Simulation summary

rev-vdW-DF2 gives CF4* on Co(0001) (remark: this method missed its lab check) an adsorption energy (negative values indicate binding) of -0.14 eV and an E_f [HF(g)/CH4(g)/H2(g) reference] of 2.37 eV.

RPBE gives In at the Σ3 symmetric tilt boundary with (111) boundary plane and [1-10] tilt axis in fcc Cu (one solute atom per 0.66 nm²) (remark: only its sign in r2SCAN was checked against measurements) a solute-induced change in the work of separation per solute atom in the Rice-Wang model, lowest-energy site on either fracture surface (negative = embrittling) of -1.04 eV.

HSE06 on r2SCAN geometries gives an O atom (bonded to 2 Ga and 1 Zn; 3.12 Å from the defect) at an O vacancy (charge 0; the missing O was bonded to 2 In, 1 Ga and 1 Zn; nearest metals Zn at 1.8 Å, In at 1.9 Å, In at 2.7 Å, Ga at 3.3 Å and Ga at 3.5 Å) in a-InGaZnO4 (cooling rate 270 K/ps) (remark: such values missed their lab check; a learned potential made the glass; includes a lasting rearrangement of the glass) a ¹⁷O quadrupole coupling constant (C_Q) of 5.47 MHz.

r2SCAN+rVV10 predicts that the band of the twist of CH2 bonded to C and N (mixed with the rock of CH3 bonded to C; the lower in wavenumber of 2 such; one mode per cell) at the reacting site after the step O-H* + Hf(NEtMe)4 → O-Hf(NEtMe)3* + HNEtMe on Q³ α-cristobalite SiO2(101) surface (4.9 SiOH nm⁻²) (1.6 nm² cell) (remark: not checked against measurements; the product may have lower forms) has an IR intensity per cell with the field normal to the surface of 0.7 km/mol.

DFT (PBEsol) predicts that Ta (space group Im-3m) (under a constant hydrostatic pressure of 4 GPa, in tension along [100], other stresses relaxed, stress and strain counted from the hydrostatic state) has a Cauchy stress at 15% tensile strain of 15.9 GPa, a Cauchy stress at 16.6% tensile strain of 16.2 GPa, a Cauchy stress at 17.5% tensile strain of 16.1 GPa, a Cauchy stress at 18.8% tensile strain of 15.6 GPa and a Cauchy stress at 20% tensile strain of 14.6 GPa.

B2GP-PLYP-D3(BJ)//ωB97X-D3(BJ) gives the gas-phase ion-pair formation e⁻ + TiH3Cl → TiH2Cl⁺ (rearranged) + H⁻ + e⁻ (remark: not checked against measurements) a minimum energy thermochemically required for the reaction at 0 K of 9.11 eV.

DFT-LDA gives layered hexagonal (held flat) GaN with Er on 4.17% of the cation sites (stress-free, one quasi-random Ga46Er2N48 cell) (remark: not checked against measurements) an energy relative to the wurtzite-type (B4) structure of 448.9 meV per formula unit.

DD-RSH-CAM predicts that boron-site magnesium in h-boron nitride (space group P63/mmc) (remark: this method missed its lab check on levels) has an emission FWHM at 300 K for electron capture in charge state 0 of 0.76 eV.

DLPNO-CCSD(T)/CBS//B3LYP-D4 plus ωB97M-V/SMD solvation predicts that the aqueous cleavage of the Si-O bond of Si(OH)3-OCH3 (a cluster model of deposited SiO2) by HF (3 further explicit waters, etchant at 1 mol/L, associative path) (remark: this method missed its lab check) has a free energy of the pre-reaction complex with respect to the isolated reactants at 25 °C of 18.7 kJ mol⁻¹, a ΔG‡(TS1) vs. separated reactants (Si–F formation, 25 °C) of 72.1 kJ mol⁻¹, a ΔG(INT1, adduct) at 25 °C relative to separated reactants of 41.7 kJ mol⁻¹, a G_rel of the 2nd TS (2 H transfers, T = 25 °C, zero at isolated reactants) of 51.4 kJ mol⁻¹, a free energy of intermediate 2 (an adduct) with respect to the isolated reactants at 25 °C of 17.1 kJ mol⁻¹ and a free energy of the third transition state (Si-O bond breaking) with respect to the isolated reactants at 25 °C of 19.6 kJ mol⁻¹.

r2SCAN+rVV10 gives a free-standing (001) film of 2 cation layers cut from tetragonal (P42/nmc) HfO2 (indexed on a 3.6 × 3.6 × 5.2 Å cell, with 2 × (O replaced by 2 F) on each face per 25 Å² cell) (remark: not checked against measurements; the film left that phase as it relaxed, and what it became depends on the search; the k-mesh can miss a band edge) a mean IE of the two faces of 8.04 eV, an electron affinity E_vac − EC (avg. of both sides) of 2.72 eV and a calculated band gap (counting any surface states) of 5.33 eV.

r2SCAN ΔSCF on r2SCAN+rVV10 geometries predicts that a surface O atom (bonded to 3 Zr; 2.3 Å below the surface's top heavy atom; one of 6 alike) of hydroxylated (-111) surface of monoclinic ZrO2 (2.3 terminal OH/nm², 2.3 bridging OH/nm², 2.3 H2O/nm²) (remark: its lab check passed, but had no case like this) has an O 1s BE (vs. E_vac, one-point calibration to experiment) of 534.16 eV, a ΔEB(O 1s) relative to the substrate line of -0.35 eV, an O 1s core-level shift excluding final-state screening, relative to the same line of the substrate of -0.54 eV and a core-hole screening contribution to the O 1s BE shift relative to the substrate signal of 0.19 eV.

DFT (PBEsol) predicts that S substituting for Si at the symmetric Σ3 [1-10] tilt grain boundary with (111) boundary plane in fluorite NiSi2 (one solute atom per 0.88 nm²) (remark: not checked against measurements) has a solute-induced change in the work of separation per solute atom in the Rice-Wang model, lowest-energy site on either fracture surface (negative = embrittling) of 0.10 eV.

r2SCAN+rVV10 + transition-state theory with a kT/h prefactor predicts that a pristine Si–O bond near the a-SiO2/a-InGaZnO4 interface (structural model 2) (2.1 Å into the amorphous SiO2 from interface 1, total charge 0, reaction: Si-O + H2 → Si-H + H-O) (remark: one path at one site in one model; may include a change elsewhere in the stack; the reactants have a lower arrangement; not checked against measurements) has a log10(k_forward [s⁻¹]), ZPE included, at 125 °C of -19.8 and a log10(k_forward [s⁻¹]), ZPE included, at 400 °C of -6.2.

ωB97M-V/SMD//B3LYP-D4 with no outer waters gives the aqueous conversion of [OsO4(OH)2]²⁻ (distorted octahedral, singlet) to [OsO5]²⁻ (trigonal bipyramidal, singlet) (balanced by liquid water) (remark: not checked against measurements) a ΔG° at 25 °C of 1.8 kJ mol⁻¹.

LAK on r2SCAN geometries gives an In atom (bonded to 6 O; 2.76 Å from the defect) at interstitial H (charge +1; as a hydroxyl; nearest metals Ga at 2.4 Å, Ga at 2.7 Å, In at 2.8 Å, Ga at 3.1 Å and Ga at 3.4 Å) in a-InGaZnO (In:Ga:Zn = 3:2:1) (remark: such values missed their lab check, which had only other elements; a learned potential made the glass; the sign means little, as η is near 1) a ¹¹⁵In nuclear quadrupole coupling constant (C_Q) of 125 MHz.

RPBE ΔSCF on r2SCAN+rVV10 geometries gives a C atom (bonded to H and 2 C, and to Ir of the surface; C-C 1.49 to 1.54 Å, C-surface Ir 2.10 Å) of intact adsorbed pyrrole on Ir(111) slab with a p(2×2) array of O adatoms in threefold fcc positions (¼ monolayer) (coverage 0.98 per nm²) (remark: its lab check passed, but had no case like this; a bond of the surface opens) a C 1s core-level binding energy relative to EF (calibrated against one experimental peak) of 283.72 eV.

HSE06 on r2SCAN+rVV10 geometries gives an unsupported (110) nanosheet comprising 6 cationic layers of t-Hf0.5Zr0.5O2 (P42/nmc) (indexed on a 3.6 × 3.6 × 5.2 Å cell, Hf and Zr in alternate planes, at +3% biaxial strain, bare, held to its symmetry) (remark: not checked against measurements; keeps its phase only while its symmetry is held; the k-mesh can miss a band edge) an electron affinity E_vac − EC (bulk EC, avg. of both faces) of 2.81 eV.

rev-vdW-DF2//r2SCAN+rVV10 gives the ligand transfer F* + HCl → Cl* + HF, which hands Cl to a top Zn atom (originally bonded to 5 F) on ZnF2 surface with (110) orientation (1.65 nm² cell) (remark: not checked against measurements) a ΔE_rxn (separated reactants → separated products) of -0.10 eV, a reaction energy with products still adsorbed, relative to the separated reactants of -0.78 eV, a reaction energy of the product desorption step of 0.69 eV and an overall reaction energy for the lowest-energy surface structure found, separated reactants to separated products of -0.29 eV.

optB88-vdW//rev-vdW-DF2 gives the reaction MoCpN* → Mo(Cp)* + N* on Mo(111) (remark: the same calculation in rev-vdW-DF2 missed its lab check) a reaction barrier measured from the adsorbed reactant of 0.81 eV.

PBE0-D3(BJ)/SMD//B3LYP-D4 gives the aqueous cleavage of the Ge-Ge bond of GeH2(GeH3)-GeH3 (a cluster model of germanium) by HF with acetic acid (3 further explicit waters, etchant at 1 mol/L, its parts already together, direct path with no adduct) (remark: this method missed its lab check; the change with temperature is unreliable; ωB97M-V's barriers for Ge and SiGe are far above those from measured etch rates) a decadic logarithm of the Eyring–Polanyi rate per bond in s⁻¹ at 80 °C with the pre-formed etchant complex at 1 mol dm⁻³ of -12.3.

transition-state theory on r2SCAN+rVV10 (no better than guessing on published processes) gives the initial uptake of bis(cyclopentadienyl)cobalt after the inhibitor (dimethylamino)trimethylsilane (100 Pa; a full layer wherever it stays) on bare Cu(111) versus amorphous SiO2 with 4.1 OH per nm² (precursor at 10 Pa) (remark: this method missed its lab check on sticking probabilities; first steps on ideal surfaces, not a film's selectivity; one patch of a glass that a learned potential made; the slab has a lower form; this approach missed its lab check on selectivity; uptake on Cu(111) may be too high; uptake on SiO2 is rough) a log10 of the Cu(111)/SiO2 uptake rate ratio at 150 °C of 30.5 and a log10 of the Cu(111)/SiO2 uptake rate ratio at 250 °C of 24.6.

PBE0-D3(BJ)//ωB97X-D3(BJ) gives dissociative electron attachment to gas-phase PH2(NH2) forming NH2⁻ and PH2 (remark: not checked against measurements) a minimum energy thermochemically required for the reaction at 0 K of 2.59 eV.

HISS + transition-state theory with r2SCAN prefactors predicts that interstitial hydrogen in amorphous indium gallium zinc oxide (In:Ga:Zn = 2:1:2) (mean over sites) (remark: a learned potential made the glass; not checked against measurements; only 4 of 28 sites gave a value; in r2SCAN it would probably ionise first at some sites; a larger cell would probably lower r2SCAN's barrier at most sites) has a log10 rate constant (s⁻¹) at 100 °C for transfer of H from metal to oxygen forming OH, lowest-barrier path, charge state -1 of -9.9, a log10 rate constant (s⁻¹) at 250 °C for transfer of H from metal to oxygen forming OH, lowest-barrier path, charge state -1 of -3.2 and a log10 rate constant (s⁻¹) at 400 °C for transfer of H from metal to oxygen forming OH, lowest-barrier path, charge state -1 of 0.5.

B2GP-PLYP-D3(BJ)//ωB97X-D3(BJ) gives the gas-phase dissociative electron attachment e⁻ + AlH3(NMe3) → AlH2(NMe3)⁻ + H (remark: not checked against measurements) a minimum energy thermochemically required for the reaction at 0 K of 3.59 eV.